First-principles data

compound & system & functional & remark & result \\
\hline
amorphous hydrogenated silicon carbonitride (a-SiCN:H) containing 39 at.% hydrogen (Si$_{36}$N$_{22}$C$_{28}$H$_{54}$ model) & reaction Si-H + NH3 → Si-NH2 + H2 of one molecule with one Si-H bond, scissile bond 1.5 Å, one site picked for a low-lying TS, Si reaction center bound to 2 H, 1 N and 1 C, departing H bound to 1 Si & PBE0-D3(BJ) on r2SCAN+rVV10 geometries & the glass is a bond-switching model & calculated band gap E$_g$ at Γ of the pristine host (no molecule present) 5.49 eV; calculated E$_g$ (supercell, Γ, pre-reaction complex) 5.43 eV; calculated Γ–Γ gap of the periodic cell in the product configuration 5.45 eV \\
NH$_2$/NH-terminated amorphous Si$_3$N$_4$ (4.3 NH$_2$/nm², 4.3 NH/nm²) & reaction [C2H3O2]* + Ru(dmpd)2 → dmpd* + [C2H3O2]Ru(dmpd) (Ru(dmpd)2 = bis(2,4-dimethylpentadienyl)ruthenium) at a full inhibitor layer of acetic acid (bound by AcOH + NH2* → C2H3O2* + NH3; 4.3 per nm²), supercell area 1.16 nm², p$_{gas}$ = 10 Pa & transition-state theory on optB88-vdW//r2SCAN+rVV10 & not checked against measurements; from a constrained structure, not a true saddle; its edge-sharing tetrahedra may be unusually reactive; one patch of a glass that a learned potential made; the slab has a lower form; with estimated vibrations & log10 of the first-order rate constant for reaction of the adsorbed species, in s⁻¹, at 250 °C -40.4 \\
reaction of HF with Si(OH)$_3$(NHSiF$_3$) in water to give SiF$_3$(NH$_2$) and SiF(OH)$_3$ & in pure water, 1 M undissociated molecules, continuum solvation only & LC-ωPBE-D3(BJ)/SMD//B3LYP-D4 & checked against only a few measurements; the continuum hydrates HF too weakly & G(products) − G(reactants) at 25 °C -75.3 kJ mol⁻¹ \\
H segregated at the Σ7 (21$\bar{3}$0)[0001] symmetric tilt grain boundary in hcp Ru & 0.61 nm² per solute atom & GGA-PBEsol & the same calculation in r2SCAN missed its lab check & E$_{seg}$ at the most stable segregation site, relative to an interstitial site in bulk Ru (negative if bound) -0.31 eV \\